half-Heusler ScNiSb by rev-vdW-DF2 => average volume per atom 19 Å^3/atom
NbSe2, sheet by vdW-DF2 => lowest optical phonon frequency at Γ (imaginary shown as negative) 109.0 cm⁻¹
Rb2TeI6 in Fm-3m by r2SCAN => ρ_calc 4.319 g/cc, avg. NN distance rNN 3.218 Å, lattice parameter a 11.77 Å, ⟨dNN⟩ (Rb site, 12-fold coordination) 4.161 Å
Ba3Zr2SnO9 in P4/mmm by MACE-MPA-0 (machine-learned potential) => arithmetic mean of the Voigt and Reuss shear moduli 83.22 GPa, modulus of elasticity (Hill average) 208.8 GPa, isotropic Poisson ratio (VRH) 0.255, aggregate compressional wave velocity VP 6.362 km/s, polycrystalline transverse sound velocity 3.650 km/s, ΘD (elastic) 487.4 K
Si₂GeC in Cm, #8 by PBEsol => shortest Ge nearest-neighbour distance 2.276 Å, longest Ge bond length in the first coordination shell 2.394 Å
CoPtNi in I4mm, #107 by PBEsol => calculated band gap Eg 0.0 eV
Y₂ScInN₄ in P2/m, #10, -1.6% (001) biaxial strain by PBEsol => electron effective mass 0.25 m_e
CdCoS₂ in R3m, #160 by PBEsol => formation energy from the elements -0.3 eV/atom